Calculated properties

Si(100)-p(2×2) (clean, buckled dimers), surface Si atom (bonded to 3 Si, and to O of the adsorbate; 0.4 Å below the adsorbate-free surface's top heavy atom) beside reacted Mo(CO)6 (split into C5MoO5 (on Si) and CO (on Si)), coverage 0.85 per nm² | HSE06 ΔSCF on r2SCAN+rVV10 geometries (remark: its lab check passed, but had no case like this; other products may be lower) | core-level Si 2p3/2 binding energy (from the vacuum level of the adsorbate-free surface, calibrated to one measured line) 105.33 eV | core-level Si 2p3/2 binding-energy shift (relative to the substrate's own line) 1.04 eV
bare NiSi (010) substrate (Pnma axes, b < a, c), surface Si atom (bonded to 6 Ni, and to Zr of the adsorbate; 1.4 Å below the adsorbate-free surface's top heavy atom) beside intact adsorbed ZrCl4, coverage 0.89 per nm² | PBEsol ΔSCF on r2SCAN+rVV10 geometries (remark: its lab check passed, but had no case like this; the thin slab distorts; the surface is metastable, as it has a lower form; a bond of the surface opens) | core-level Si 2p3/2 binding energy (from the Fermi level, calibrated to one measured line) 99.61 eV | core-level Si 2p3/2 binding-energy shift (relative to the substrate's own line) -0.15 eV
amorphous SiO2 with a surface Si-CH3 density of 4.1 nm⁻², surface Si atom (bonded to 2 O and C, and to C of the adsorbate; 2.2 Å below the adsorbate-free surface's top heavy atom) beside reacted AlEt3 (split into C4H10Al (on O) and C2H5 (on Si)), coverage 0.69 per nm² | HSE06 ΔSCF on r2SCAN+rVV10 geometries (remark: its lab check passed, but had no case like this; one small patch, and a learned potential made the glass; other products may be lower) | core-level Si 2p3/2 binding energy (from the vacuum level of the adsorbate-free surface, calibrated to one measured line) 106.56 eV | core-level Si 2p3/2 binding-energy shift (relative to the substrate's own line) -1.54 eV
CoSi2(111) without adsorbates, its outer trilayer consisting of one Co plane between two Si planes, surface Si atom (bonded to 3 Co and 3 Si, and to Cl of the adsorbate; 0.1 Å below the adsorbate-free surface's top heavy atom) beside reacted GeCl4 (split into Cl3Ge (on Co and Si) and Cl (on Co and Si)), coverage 0.91 per nm² | PBEsol ΔSCF on r2SCAN+rVV10 geometries (remark: its lab check passed, but had no case like this; other products may be lower) | core-level Si 2p3/2 binding energy (from the Fermi level, calibrated to one measured line) 99.74 eV | core-level Si 2p3/2 binding-energy shift (relative to the substrate's own line) 0.16 eV